{"formula": "RbGeBr3", "sg": "P4/mbm", "xc": "r2SCAN+rVV10", "magnetization M [μB/atom]": 0.00}
{"formula": "Cs3Co2TaO8", "sg": "P-3m1", "xc": "r2SCAN+U", "magnetization M [μB/atom]": 0.00}
{"formula": "Mg3BeS4", "sg": "P-43m", "xc": "HSE", "magnetization M [μB/atom]": 0.00}
{"formula": "V3CN", "sg": "Cmcm", "xc": "r²SCAN", "magnetization M [μB/atom]": 0.00}
{"formula": "RbTiCl4", "sg": "Cmcm", "xc": "r2SCAN+rVV10", "magnetization M [μB/atom]": 0.00}
{"formula": "Ag2HgSnTe4", "sg": "I-42m", "xc": "r²SCAN", "magnetization M [μB/atom]": 0.00}
{"formula": "CsMgBr3", "sg": "P6_3/mmc", "xc": "HSEsol", "magnetization M [μB/atom]": 0.00}
{"formula": "Ba3In3Ge20", "sg": "Pm-3n", "xc": "GGA-PBEsol", "magnetization M [μB/atom]": 0.00}
{"formula": "LaCd3P3", "sg": "P6_3/mmc", "xc": "r²SCAN", "magnetization M [μB/atom]": 0.00}
{"formula": "SrCoRh2Pd2", "sg": "Cmmm", "xc": "r²SCAN", "magnetization M [μB/atom]": 0.60}
{"formula": "LaAuIn", "sg": "P-62m", "xc": "r²SCAN", "magnetization M [μB/atom]": 0.00}
{"formula": "Ba2US6", "sg": "P4_2/nmc", "xc": "GGA-PBE", "magnetization M [μB/atom]": 0.22}